| Crystal | Method | Remark | Thermodynamic threshold (T = 0 K) [eV] |
|---|---|---|---|
| gas-phase ion-pair formation e⁻ + GaMe2(PH3) → GaMe(PH3)⁺ + CH3⁻ + e⁻ | B2GP-PLYP-D3(BJ)//ωB97X-D3(BJ) | not checked against measurements | 8.46 |
| the gas-phase dissociative ionization e⁻ + IF → I⁺ + F + 2 e⁻ | ωB97M-V//ωB97X-D3(BJ) | not checked against measurements | 12.98 |